We ran DFT (PBE) on calcium magnesium oxide (CaMgO4) (P2_1/c, #14) (remark: doubtful: it includes the strain energy of another functional's geometry) and found that its formation energy per atom is -1.71 eV/atom. We ran DFT-LDA on Au_Hg in CsCl-type LiHg (Pm-3m, #221) (site fraction 1/16) (remark: doubtful: it includes the strain energy of another functional's geometry) and found that its substitution energy is -0.25 eV. When ordered Mg0.5Zn1.5SnO4 (Pm, #6) is calculated with rigid-ion Morse (force field), the volume is 11.4 Å³ per atom. When the Pt-Cu-Sn compound PtCuSn2 (P-3m1, #164) is calculated with DFT-LDA, the electronic DOS in a window of about ±0.2 eV centered on the Fermi energy is 0.351 states/eV per atom and the avg. Fermi velocity vF is 9.342 10⁵ m/s.